First-principles data

Within CCSD(T) with measured sublimation enthalpies, the reaction Ir(EtCp)(chd)(g) + 9/4 (CH3)3CNH2(g) → Ir(s) + 79/8 C2H4(g) + 9/4 HCN(g) (chd: 1,3-cyclohexadiene) is found to have a reaction enthalpy at 298 K of 9.37 eV.
the reaction Ni(dmap)2(g) + 2/3 Si3H8(g) → NiSi2(s) + CH3N(CH3)CH2C(CH3)O(g) + CH3CHCH2(g) + CH3NCH2(g) + 8/3 H2(g) + H2O(g) (dmap: 1-dimethylamino-2-propoxide) was studied in CCSD(T) with measured sublimation enthalpies and rev-vdW-DF2's formation energy of the solid, where its reaction enthalpy at 298 K equals 0.02 eV.
Within ωB97M-V with measured sublimation enthalpies and rev-vdW-DF2's formation energy of the solid, the reaction Rh(CH2CHCH2)3(g) + Al(C2H5)3(g) → RhAl(s) + 5/2 CH3CHCH2(g) + 15/4 C2H4(g) (remark: this method missed its lab check) is found to have a reaction enthalpy at 298 K of -1.82 eV.
the reaction Ru(cod)(CO)3(g) + 19 O3(g) → Ru(s) + 11 CO2(g) + 6 H2(g) + 19 O2(g) (cod: 1,5-cyclooctadiene) was studied in ωB97M-V with measured sublimation enthalpies (remark: this method missed its lab check), where its reaction enthalpy at 298 K equals -76.36 eV.
the reaction MoO2I2(g) + 3 HCOOH(g) → Mo(s) + 3 CO2(g) + 2 H2O(g) + 2 HI(g) was studied in ωB97M-V with measured sublimation enthalpies (remark: this method missed its lab check), where its reaction enthalpy at 298 K equals -1.47 eV.
Within CCSD(T) with measured sublimation enthalpies and rev-vdW-DF2's formation energy of the solid, the reaction 3 RhCp(CO)2(g) + 4 SiH3N(CH3)2(g) → Rh3Si4(s) + 3 CpH(g) + 4 CH3NCH2(g) + 6 CO(g) + 13/2 H2(g) is found to have a reaction enthalpy at 298 K of 1.65 eV.
Within CCSD(T) with measured sublimation enthalpies, the reaction Rh(C2H4)2(acac)(g) + 2 (CH3)3CNH2(g) → Rh(s) + 2 CH2CNH(g) + 2 CH2CO(g) + 9/2 C2H6(g) (acac: acetylacetonate) is found to have a reaction enthalpy at 298 K of 4.13 eV.
Within ωB97M-V with measured sublimation enthalpies and rev-vdW-DF2's formation energy of the solid, the reaction 3 Al(C2H5)3(g) + IrF6(g) → IrAl(s) + 2 AlF3(g) + 9 C2H4(g) + 9/2 H2(g) (remark: this method missed its lab check) is found to have a reaction enthalpy at 298 K of -9.41 eV.